We ran r²SCAN+rVV10 on the reaction Ru(tmm)(CO)3 → Ru(tmm)(CO)2* + CO* (Ru(tmm)(CO)3 = tricarbonyl(trimethylenemethane)ruthenium) at a full inhibitor layer of butanal (bound by butanal → C4H7O* + ½ H2; 3.8 per nm²), less one molecule per cell, on Ru(0001) (clean surface) (simulation cell cross-section 1.57 nm²) (remark: not checked against measurements; the inhibitors move aside, over an unknown barrier; the top may be a constrained point on the way into the layer) and found that its transition-state energy (relative to the separated reactants) is -0.03 eV and its shift of the transition-state energy by the inhibitor (inhibited less uninhibited surface, each at its best site) is 3.91 eV.
When ZrO2 (Pca2₁) doped with Ti at 6.25% of the cation sublattice ((111) thin film, +2% epitaxial strain, one Zr30Ti2O64 SQS supercell, lowest unconstrained path found for ferroelectric switching of 32 f.u.) is calculated with r²SCAN+rVV10, the volume per cation site (at the transition state) is 34.22 Å³ and the calculated band gap (at the transition state) is 3.66 eV.
We ran r²SCAN+rVV10 on La-substituted wurtzite Al0.75Sc0.25N (16.7% cation-site substitution) ((0001) film, +2% biaxial strain, one Al28Sc12La8N48 SQS, single-domain) (remark: not checked against measurements) and found that its piezoelectric constant e33 is 2.52 C/m², its piezoelectric constant e31 is -0.57 C/m², its piezoelectric constant e15 is -0.42 C/m² and its piezoelectric constant e31,f of a clamped film is -2.08 C/m².
When the ionizing electron–FeO(OH) collision producing FeO + OH⁺ + 2e in the gas phase is calculated with r²SCAN-D4//ωB97X-D3(BJ) (remark: not checked against measurements; a ground state's spin is unsure), the thermochemical threshold energy at 0 K is 16.79 eV.
When the gas-phase dissociative electron attachment e⁻ + CrOF → CrF + O⁻ is calculated with ωB97M-V//ωB97X-D3(BJ) (remark: not checked against measurements; unsure, as CCSD(T) disagrees), the thermochemical threshold energy at 0 K is 3.37 eV.
We ran PBEsol on rescaled r²SCAN geometries on cleavage along a (111) plane doped with Li at Cu sites in Cu (copper) (Fm-3m) (Γ_Li = 4.52 nm⁻² (1 per 4 primitive 2D cells), cell charge q = 0, cleaved between atomic planes spaced by 2.06 Å) (remark: not checked against measurements) and found that its change in the rigid work of separation per Li atom (from the pure crystal's) is -0.21 eV, its peak traction (in rigid separation, estimated at r2SCAN's peak opening) is 22.0 GPa and its relative change in the peak traction (from the pure crystal's, estimated at r2SCAN's peak opening) is -7.4 %.
We ran PBE0-D3(BJ) on r²SCAN+rVV10 geometries on the reaction Si-C + HCl → Si-Cl + H-C of one molecule with one Si-C bond in CH2-bridged OSG (SiCOH) with CH2 at 25% of the bridging sites (modeled as Si32C16O48H32) (one representative site, d(Si–C) = 1.85 Å, attacked Si bound to 2 O + 2 C, leaving C to 2 H + 2 Si, ∠Si–C–X = 110°, 110°, 111°) (remark: the glass is a bond-switching model) and found that its calculated gap of the cell at Γ (before the molecule comes) is 7.17 eV, its calculated gap of the cell at Γ (with the molecule beside it, before it reacts) is 7.27 eV, its calculated gap of the cell at Γ (at the transition state) is 6.42 eV and its calculated gap of the cell at Γ (in the product) is 7.21 eV.
We ran ωB97M-V/SMD//B3LYP-D4 with no outer waters on aqueous [CrF2(OH)3(H2O)]²⁻ (octahedral, quartet) and found that its intrinsic atomic orbital charge on Cr is 1.54 e, its mean intrinsic atomic orbital charge per F ligand is -0.77 e, its mean intrinsic atomic orbital charge per hydroxide ligand is -0.70 e, its intrinsic atomic orbital charge on the water ligand is 0.10 e, its intrinsic atomic orbital charge on the most positive H is 0.423 e and its spin population on Cr is 2.87.
When thermal Ir ALD on Ir(111) using (MeCp)Ir(CHD) followed by O2 (doses: 10 Pa for 2 s then 100 Pa for 10 s, with 5 s purges, chd: 1,3-cyclohexadiene) is calculated with a mean-field microkinetic model on r²SCAN+rVV10//rev-vdW-DF2 (worse than guessing on published processes) (remark: this model missed its lab check; the model has no sink for the precursor's carbon, so any that stays limits growth; self-limited growth, with solid C favoured; not yet steady), the net Ir growth per cycle (200 °C) is 0.55 atoms/nm².
We ran r2SCAN on a Ga atom (bonded to 5 O; 3.82 Å from the defect) at an O vacancy (charge +2; the missing O was bonded to 3 In and 1 Zn; nearest metals In at 2.4 Å, In at 2.5 Å, In at 2.6 Å, Zn at 2.8 Å and In at 3.5 Å) in amorphous In-Ga-Zn oxide (In:Ga:Zn = 3:1:2) (remark: not checked against measurements; a learned potential made the glass; without the cell's charged background, about 0.2 eV higher per unit of positive charge; with the core hole its sign may differ) and found that its initial-state Ga 1s binding-energy shift (relative to its element's mean in the defect-free film) is -0.14 eV and its initial-state Ga 1s binding-energy shift (relative to the same atom without the defect) is 0.19 eV.
We ran transition-state theory on ωB97M-V//PBE0-D3(BJ) on the gas-phase reaction MoOCl4 + H2 → Mo(O)HCl3 + HCl (remark: not checked against measurements) and found that its log10 of the rate per molecule in s⁻¹ under 100 Pa of the co-reactant (200 °C) is -10.9, its log10 of the rate per molecule in s⁻¹ under 100 Pa of the co-reactant (300 °C) is -8.3 and its log10 of the rate per molecule in s⁻¹ under 100 Pa of the co-reactant (400 °C) is -6.5.
We ran r²SCAN+rVV10 on Ga single atom on free-standing graphene with a V_C defect whose 3 nearest-neighbour atoms are substituted by N (adatom binding site, substrate supercell of 71 atoms) and found that its work function (on the atom's side) is 4.57 eV.